First-principles data

[HSE06] FeGaAs2 (I-42d): calculated minimum direct band gap = 1.39 eV
[r2SCAN+rVV10] InGaS2 (P-1): density = 4.65 g/cm^3, cohesive energy (E_coh) = 3.65 eV atom⁻¹
[r²SCAN] trigonal SbTeI (P3m1, No. 156): high-frequency dielectric constant ε_∞ = 12.88
[GGA-PBEsol] hexagonal HfTe (P-6m2, No. 187): formation energy per atom = -0.75 eV atom⁻¹
[r²SCAN] orthorhombic ScGeH (Pnma, No. 62): atomic volume = 13.2 Å³/atom
[GGA-PBEsol] cubic LiMgPd2 (Fm-3m, No. 225): line resistivity at 8 nm linewidth and 300 K (square cross-section) = 20.3 μΩ cm
[HSE06] monoclinic CaVO2F3 (Cc, No. 9): calculated bandgap = 4.87 eV
[r2SCAN+rVV10] rock-salt HfC (Fm-3m, No. 225): formation energy per atom = -1.12 eV atom⁻¹ [experimental value: formation enthalpy -208 kJ/mol (fcc metal sublattice, 298 K)]
[r²SCAN] tetragonal Li2CdSnS4 (I-42m, No. 121) (remark: without LO-TO splitting): ω_max(Γ) = 372 cm^-1
[PBEsol, quasi-harmonic to first order] PrGaSb2 (C2221): PBEsol mean coefficient of linear thermal expansion (CLTE) between 300 and 1000 K = 12.6 ppm/K, orientationally averaged linear TEC α at T = 300 K (GGA-PBEsol) = 12.3 ppm/K, average Grüneisen parameter at 300 K (PBEsol) = 1.54, PBEsol temperature derivative of pressure at constant volume at 300 K = 2.38 MPa/K
[r²SCAN] orthorhombic Sr3CaSb2O (Immm, No. 71): density = 4.57 g/cm^3, energy above the convex hull of competing phases = 10 meV per atom, cohesive energy (E_coh) = 4.05 eV atom⁻¹
[r²SCAN] NaTl(IO3)2 (R3): net magnetization = 0.00 Bohr magnetons per atom
[r²SCAN] tetragonal K2HgO2 (I4/mmm, No. 139): pressure dependence of the mean index of refraction d⟨n⟩/dP = 13.97 10⁻³ per GPa, max. stress optical coefficient (SOC) = 9.89 per TPa, maximum acousto-optic figure of merit M_2 for longitudinal waves = 10 10⁻¹⁵ s³/kg
[r²SCAN] orthorhombic Cu2SiSe3 (Cmc2_1, No. 36), no spin: calculated bandgap = 0.91 eV
[r2SCAN+rVV10] monoclinic Pb2Bi2O5 (C2/m, No. 12): atomic volume = 18.2 Å³/atom
[r²SCAN] rhombohedral LaAlH6 (R-3, No. 148): atomic volume = 9.6 Å³/atom
[an optimally tuned hybrid (PBE-based, with a spin-orbit correction)] Ba2ZrTiO6 (P4mm): calculated lowest direct band gap minus fundamental band gap from the optimally tuned hybrid = 0.04 eV
[r²SCAN] rhombohedral Ba2Pt (R-3m, No. 166): intrinsic (phonon-limited) resistivity along the easy transport direction at 300 K = 20.74 μΩ cm
[HSE06] orthorhombic CsNbMoO6 (Ima2, No. 46): net magnetization = 0.00 Bohr magnetons per atom
[r²SCAN] tetragonal TiSi11N16 (P-4, No. 81): atomic volume = 9.8 Å³/atom
[r²SCAN] beta-NiZn (Pm-3m): mean absorption cross section per unit volume of a small sphere in water at wavelengths from 700 to 1350 nm = 6.0 μm² per μm³, mean absorption cross section per unit volume of a small sphere in water at wavelengths from 400 to 700 nm = 28.3 μm² per μm³
[DD-r2SCANH with spin-orbit coupling] Li3SbS3 (R3m): calculated bandgap = 3.98 eV
[the Bethe-Salpeter equation (on r2SCAN's bands)] potassium Kurrol's salt (KPO3) (P2_1/c, No. 14), gap: G0W0: Bethe-Salpeter binding energy E_b of the first singlet exciton = 1.462 eV, splitting between the lowest singlet and the lowest bright exciton = 0.000 meV, E(first non-dark singlet) − E(S_1) = 0.000 meV, total oscillator strength per unit volume of the lowest-energy bright exciton = 0.12 per nm³, f_osc (first bright exciton, optimal polarization) = 0.4 per nm³, singlet–triplet energy gap ΔE_ST = 240.2 meV
[vdW-DF3-opt2] triclinic LiNO3·H2O (P1, No. 1): net magnetization = 0.00 Bohr magnetons per atom